{"formula": "amorphous Si3N4 with 4.3 NH2 and 4.3 NH per nm²", "case": "reaction SiMe2Cl2 → SiC2H6Cl* + Cl* (SiMe2Cl2 = dichlorodimethylsilane), 1.16 nm² cell", "xc": "r2SCAN+rVV10", "remark": "one patch of a glass that a learned potential made; the slab has a lower form", "q_B(reacting N, TS) from Bader charge analysis [e]": -1.62, "q_B(reacting Si, TS) from Bader charge analysis [e]": 2.91, "q_B(reacting Cl, TS) from Bader charge analysis [e]": -0.79}